Computed values

GdMnO3 (001) in Pnma, orthorhombic, 10.6 Å thick layer
functional: r2SCAN meta-GGA
remark: not the ground state
E_vac − EF: 4.22 eV

V2W7 (10-10) in P-3m1, trigonal, 15.2 Å thick layer
functional: r2SCAN meta-GGA
E_vac − EF: 4.19 eV

TiPt2 (010) in Immm, orthorhombic, 7.5 Å thick layer
functional: DFT (PBEsol)
E_vac − EF: 4.60 eV

TiRuSi (100) in Pnma, orthorhombic, 12.1 Å thick layer
functional: MS0
E_vac − EF: 4.61 eV

Ti2NbCN2 (110) in I4mm, tetragonal, 10.7 Å thick layer
functional: r2SCAN+SOC
E_vac − EF: 3.09 eV

La2InGa in Fm-3m, (110) surface, 16.2 Å film
functional: rev-vdW-DF2
E_vac − EF: 3.20 eV

SrMgLaIn, (110) slab, ca. 14 Å thick, outermost indium exchanged for lead
functional: HSE06 hybrid DFT
E_vac − EF: 3.30 eV

VMo4 in C2/m, (010) surface, 4.4 Å film
functional: rMS-RPBEl
E_vac − EF: 4.32 eV

TiCoNi2Al2 (010) in Cmmm, orthorhombic, 12.4 Å thick layer
functional: optPBE-vdW
E_vac − EF: 4.92 eV

Sc4InBiN2 in P-6m2, (11-20) surface, 8.2 Å film
functional: HSE06 hybrid DFT
E_vac − EF: 3.41 eV

Mg2Rh3Si (010) in Cmmm, orthorhombic, 6.3 Å thick layer
functional: HLE17
remark: doubtful
E_vac − EF: 4.98 eV

La4CoBi2 in I4/mmm, (100) surface, 9.9 Å film
functional: HSE06 hybrid DFT
E_vac − EF: 2.85 eV

LiBa2RuO6 (110) in Fm-3m, cubic, 8.5 Å thick layer
functional: optB88-vdW
E_vac − EF: 4.79 eV

Mg3PtPd2Ga3 in P-62m, (10-10) surface, 6.0 Å film
functional: TM
remark: doubtful: the k-mesh, or the interpolation on it, may be too coarse
E_vac − EF: 3.96 eV

ordered Zr0.75Ti0.25Te2 in R-3m, rhombohedral, two-dimensional structure, thickness of 3 layers
functional: rVV10
E_vac − EF: 5.05 eV

Y2Pd6B (0001) in R-3m, rhombohedral, 9.3 Å thick layer
functional: r2SCAN+SOC
E_vac − EF: 4.35 eV

MoIr5 in C2/m, (010) surface, 7.7 Å film
functional: r2SCAN+SOC
E_vac − EF: 5.22 eV

Ti2Co (101) in I4/mmm, tetragonal, 11.3 Å thick layer
functional: BEEF-vdW
remark: doubtful
E_vac − EF: 3.30 eV

Mo5S7SeTe2, I(Te) (site 2 of 2) in a sheet, 25% I doping
functional: DFT (PBEsol)
remark: doubtful
E_vac − EF: 4.21 eV

Ni2GaP, (010) slab, around 8 Å in thickness, indices relative to the ordered structure's axes, outermost P exchanged for As
functional: HSE06 hybrid DFT
E_vac − EF: 4.86 eV

Y3AuAl3Si2 (10-10) in P-62m, hexagonal, 6.0 Å thick layer
functional: r2SCAN meta-GGA
remark: doubtful
E_vac − EF: 2.95 eV

Pd4Au (001) in Immm, orthorhombic, 13.9 Å thick layer
functional: optPBE-vdW
E_vac − EF: 5.17 eV

Ba2Cu2BiS5 (010) in C2/m, monoclinic, 4.0 Å thick layer
functional: r2SCAN meta-GGA
E_vac − EF: 4.33 eV

Nb5Cr (010) in Cmmm, orthorhombic, 13.4 Å thick layer
functional: r2SCAN meta-GGA
E_vac − EF: 4.54 eV